Calculated properties

Formula & Case & Method & Remark & Result \\
\hline
1,5-cyclooctadiene on iridium (100) & cod: 1,5-cyclooctadiene & optB88-vdW//rev-vdW-DF2 & the same calculation in rev-vdW-DF2 missed its lab check & adsorption energy (negative if bound) -2.72 eV; formation energy (against CH4(g) and H2(g)) 5.41 eV \\
Ru(CO)$_4$(ads) on RuAl(100) (Al-term., 5.6 CH$_3$/nm² preadsorbed) & periodic surface cell of 1.07 square nanometres & optB88-vdW//rev-vdW-DF2 & the same calculation in rev-vdW-DF2 missed its lab check on clean surfaces; the layer rearranges into a higher form than its reference, and a lower one may exist & adsorption energy (negative if bound) -1.72 eV \\
Cu(Me-amd) adsorbed on Al/Cu-terminated η2-CuAl(001) (axes b < c < a) & Me-amd: N,N'-dimethylacetamidinate & optB88-vdW//rev-vdW-DF2 & the same calculation in rev-vdW-DF2 missed its lab check & adsorption energy (negative if bound) -4.60 eV; formation energy (against Cu(s), CH4(g), NH3(g) and H2(g)) 2.80 eV \\
SiMe3(NMe2) adsorbed on AlN(0001), with OH on three in four of the top Al atoms and H2O on the rest & molecular adsorption, coverage 1.00 nm⁻² & RPBE-D3//r²SCAN+rVV10 & not checked against measurements; the slab has an unscreened polarization field; the surface is metastable, as it has a lower form & adsorption energy (negative if bound) -0.65 eV \\
MoF$_6$* on Si-terminated tetragonal MoSi$_2$(112) with H* preadsorbed at 7.3 nm⁻² & periodic surface cell of 1.24 square nanometres & r²SCAN+rVV10//rev-vdW-DF2 & the same calculation in rev-vdW-DF2 missed its lab check on clean surfaces; the layer rearranges into a higher form than its reference, and a lower one may exist; a ligand has nearly left the adsorbed molecule & adsorption energy (negative if bound) -2.78 eV; change in adsorption energy from the clean surface (positive if weaker) 0.37 eV \\
Hf(NMe2)4 adsorbed on bare tetragonal SrTiO3(001), TiO2-ended & coverage 0.83 per nm², intact & r²SCAN+rVV10 & not checked against measurements; partly dissociated, with a bond stretched by over 18%; the real surface's reconstruction is left out; at best metastable, as a reacted form is lower in r2SCAN+rVV10; a bond of the surface opens & adsorption energy (negative if bound) -4.41 eV \\
RuOF4 adsorbed on Ru(0001) precovered with 11.8 H per nm² & 1.02 nm² cell & RPBE//rev-vdW-DF2 & the same calculation in rev-vdW-DF2 missed its lab check on clean surfaces & adsorption energy (negative if bound) -1.27 eV; change in adsorption energy from the clean surface (positive if weaker) 1.71 eV \\
SiCl4 adsorbed on Si-terminated TaSi2(10-12) precovered with 6.5 CH3 per nm² & 1.53 nm² cell & rev-vdW-DF2 & this method missed its lab check on clean surfaces; the surface itself rearranges & adsorption energy (negative if bound) -0.35 eV; change in adsorption energy from the clean surface (positive if weaker) 0.06 eV \\